Computed values

BaAu4Bi4 (#87), using the CaAu4Bi4 cell parameters
functional: PBEsol
mean Ba-site bond distance (CN = 8): 3.213 Å